First-principles data

1. stannite SnZnAg₂S₄: LDA theoretical gap between filled and empty levels 0.091 eV
2. Zn₂NBr [No. 33], C-for-N substitution (CN), 1 out of 8: LDA theoretical gap between filled and empty levels 0.387 eV
3. SbSe11Cl6 [P1], middle pair: optB88-vdW theoretical gap between filled and empty levels 0.000 eV
4. Mg₄RbSb₃ [No. 166], In-for-Mg substitution (InMg) (4-fold site), 1 out of 16: HSE06 theoretical gap between filled and empty levels 0.000 eV
5. In6Al2P5Sb3 [Pm]: LDA theoretical gap between filled and empty levels 0.000 eV
6. AgBa₈As₅ [No. 82], Ge-for-As substitution (GeAs) (site 1 of 2), x_Ge = 5%: B1WC theoretical gap between filled and empty levels 0.883 eV, net spin moment of the cell 1 μB
7. chalcopyrite GaAgTe₂, In-for-Ag substitution (InAg), 1 out of 8: LDA theoretical gap between filled and empty levels 0.000 eV
8. Pb₄SSe₂Te [No. 65], neutral Pb on the Te site (PbTe), 32-atom supercell: HSE06 theoretical gap between filled and empty levels 0.000 eV, net spin moment of the cell 2 μB, largest spin moment on one atom 0.581 μB
9. Hg₃PbTe₄ [No. 215], In-for-Pb substitution (InPb), 1 out of 4: PBEsol theoretical gap between filled and empty levels 0.000 eV
10. SnHfSe₄ [No. 164], vanadium-for-Sn substitution, 1 out of 6: HSEsol (remark: doubtful) theoretical gap between filled and empty levels 0.129 eV, net spin moment of the cell 1 μB
11. SrSeO₄ [No. 14], Sc-for-Sr substitution (ScSr), 1 out of 4: PBEsol theoretical gap between filled and empty levels 0.676 eV
12. stannite SnHgCu₂Se₄ [No. 121], Zr-for-Cu substitution (ZrCu), x_Zr = 10%: rev-vdW-DF2 theoretical gap between filled and empty levels 0.000 eV
13. Zn₂HgSeTe₂ [No. 156], I-for-Se substitution (ISe) (next to 4 Zn), 1 out of 6: r2SCAN theoretical gap between filled and empty levels 0.000 eV
14. CuGa4AlTe8 [P-42m], neutral Te interstitial, 28-atom cell: LDA theoretical gap between filled and empty levels 0.034 eV
15. Bi₂MgO₆ [No. 136], Zn-for-Bi substitution (ZnBi), 1 out of 8: r2SCAN+rVV10 theoretical gap between filled and empty levels 0.017 eV
16. ZnS [No. 8], Si-for-S substitution (SiS) (site 4 of 5), 1 out of 20: DD-RSH-CAM theoretical gap between filled and empty levels 0.000 eV